r2SCAN predicts that Pd at the Hf position in monoclinic HfO2 (in its lowest form at each charge) (remark: not checked against measurements) has a lowest principal value of the elastic dipole (positive if it expands the crystal) (charge -2, Fermi level at the valence band top) of 0.8 eV, a middle principal value of the elastic dipole (positive if it expands the crystal) (charge -2, Fermi level at the valence band top) of 8.7 eV and a highest principal value of the elastic dipole (positive if it expands the crystal) (charge -2, Fermi level at the valence band top) of 13.4 eV.

LAK with a full core hole on r²SCAN geometries gives an O atom (neighbours Ga at 1.89 Å (which has 4 O), Zn at 1.96 Å (4 O), Zn at 2.04 Å (4 O), Zn at 2.09 Å (5 O); 2.46 Å from the defect) at an O vacancy (charge +2; the missing O was bonded to 1 In and 3 Zn; nearest metals Zn at 2.0 Å, Zn at 2.3 Å, In at 2.4 Å, Zn at 2.6 Å and Zn at 3.3 Å) in amorphous indium gallium zinc oxide with an atomic ratio of In:Ga:Zn = 1:1:4 (remark: such values missed their lab check; a learned potential made the glass) a shift of the onset of the O K-edge absorption (relative to the same atom without the defect) of 0.36 eV and a shift of the centroid of the O K-edge absorption (relative to the same atom without the defect) of -0.29 eV.

RPBE//rev-vdW-DF2 gives the reaction CpH* → (Cp)* + H* on Si-terminated MnP-type RhSi(011) (axes b < a < c) (remark: not checked against measurements) a reaction energy (each species adsorbed separately) of 0.36 eV.

ωB97M-V//ωB97X-D3(BJ) gives the gas-phase dissociation HNsBu2 → CH3CH2CH(CH3)NHC(CH3)CH2CH3 + H (parent molecule: di-sec-butylamine) (remark: not checked against measurements) a bond dissociation energy at 0 K of 3.80 eV.

r²SCAN+rVV10//rev-vdW-DF2 gives the reaction NbH3Cp2* → NbH2Cp2* + H* on Si-terminated NbSi2(10-12) precovered with 4.9 I per nm² (2.05 nm² cell) (remark: the same calculation in rev-vdW-DF2 missed its lab check on clean surfaces' barriers; the barrier may be far too high, as the path may not begin at the reactant's lowest pose; the layer rearranges into a higher form than its reference, and a lower one may exist) an energy of the transition state relative to the gas-phase reactant of 0.98 eV and an energy of the transition state less that on the clean surface, both relative to the gas of 2.37 eV.

RPBE gives an isolated Ni adatom on Al(111) (unreacted with the surface) (remark: the same calculation in r2SCAN+rVV10 missed its lab check) a binding energy against the free atom (positive if bound) of 3.66 eV.

RPBE predicts that a single Rh adatom on Rh(111) with 25% of the surface-layer atoms replaced by Pb (remark: the same calculation in r2SCAN+rVV10 missed its lab check on metal adatoms; the added element's arrangement is assumed) has an adsorption energy from the free atom (negative if bound) of -3.547 eV.

RPBE ΔSCF on r²SCAN+rVV10 geometries gives a Cl atom (in Cl4Mo; bonded to Mo) of reacted MoCl5 (split into Cl4Mo (on Ru) and Cl (on Ru)) on (2×2)-O_hcp/Ru(0001) at θ_O = 0.25 (coverage 0.99 per nm²) (remark: its lab check passed, but had no case like this; other products may be lower) a core-level Cl 2p3/2 binding energy (from the Fermi level, calibrated to one measured line) of 197.45 eV.

HSE06 on r²SCAN geometries predicts that an In atom (bonded to 5 O; 3.74 Å from the defect) at an O vacancy holding one H (charge +1; as H on metal; the missing O was bonded to 3 Ga; nearest metals Ga at 1.6 Å, Ga at 2.1 Å, Ga at 2.7 Å, Ga at 2.8 Å and In at 3.3 Å) in amorphous InGaZnO4 (cooled at 3 K/ps) (remark: such values missed their lab check, which had only other elements; a learned potential made the glass; includes a lasting rearrangement of the glass) has a quadrupole coupling C_Q of ¹¹⁵In of -256 MHz.

r²SCAN+rVV10 gives SiHCl3 adsorbed on Si(111), with one H on each top Si atom (coverage 0.87 per nm², intact) a deformation energy of the surface of 0.00 eV, a deformation energy of the adsorbate of 0.00 eV, an interaction energy of the deformed adsorbate and surface of -0.25 eV, a nonlocal dispersion term of the adsorption energy of -0.21 eV, a zero-point energy change on adsorption of 0.01 eV and a highest harmonic wavenumber of the adsorbate of 2301 cm-1.

r²SCAN+rVV10 predicts that benzotriazole adsorbed on bare β-Mo2N(001) (coverage 0.69 per nm², intact) (remark: the surface is metastable, as it has a lower form) has a net Bader charge on the adsorbate of -1.38 e and a work function change on adsorption of -0.15 eV.

scalar-relativistic r²SCAN gives the B–Ir pair (neutral atoms, isolated) (lowest electronic state found, head-on collision, by centre-of-mass energy) (remark: not checked against measurements; lacks spin-orbit coupling, which matters here) a distance of closest approach (at 1 eV) of 1.318 Å, a distance of closest approach (at 3 eV) of 1.276 Å, a distance of closest approach (at 10 eV) of 1.176 Å, a distance of closest approach (at 30 eV) of 1.027 Å, a distance of closest approach (at 100 eV) of 0.821 Å and a distance of closest approach (at 300 eV) of 0.619 Å.

r²SCAN on r²SCAN+rVV10 geometries gives reacted GaCl3 (split into Ga (on Mo) and 3 × Cl (on Mo)) on bare Mo(110) surface (coverage 0.89 per nm²) (remark: other products may be lower) a work function with the adsorbate of 4.46 eV.

HSE06 on r²SCAN geometries predicts that an O atom (bonded to 3 In and 1 Zn; 2.61 Å from the defect) at an O vacancy (charge +2; the missing O was bonded to 2 In, 1 Ga and 1 Zn; nearest metals In at 2.3 Å, In at 2.3 Å, Zn at 2.5 Å, Ga at 2.9 Å and In at 3.3 Å) in amorphous indium gallium zinc oxide with an atomic ratio of In:Ga:Zn = 5:1:3 (remark: such values missed their lab check; a learned potential made the glass; the structure isn't a minimum in HSE06; includes a lasting rearrangement of the glass) has a quadrupole coupling C_Q of ¹⁷O of -3.24 MHz.

transition-state theory on r²SCAN+rVV10 gives the reaction SiCl2* → SiCl* + Cl* (decomposition of an adsorbed fragment; the group's Cl moves to a surface Ge atom that is bonded to its site) bridging neighbouring atoms of two dimers in one row (Ge and Ge) on otherwise clean Si(001)-(2×1) with all first-layer atoms being Ge (2.36 nm² cell) (remark: this method missed its lab check on barriers; the reference surface relaxed to a lower form) a log10 of the rate constant of crossing the barrier in s⁻¹ (400 °C) of 7.3, a log10 of the rate constant of crossing the barrier in s⁻¹ (600 °C) of 8.5, a log10 of the rate constant of crossing the barrier in s⁻¹ (800 °C) of 9.3 and a log10 of the rate constant of crossing the barrier in s⁻¹ (1000 °C) of 9.9.

ωB97X-D3(BJ) predicts that gaseous tBu-amd (name: the neutral radical of the N,N'-di-tert-butylacetamidinato ligand) has a lowest Hirshfeld spin population on one CH3 group of -0.02, a highest Hirshfeld spin population on one CH3 group of 0.03, a lowest Hirshfeld spin population on one C atom that bears no H of -0.07, a highest Hirshfeld spin population on one C atom that bears no H of 0.03, a lowest Hirshfeld spin population on one N atom of 0.41 and a highest Hirshfeld spin population on one N atom of 0.51.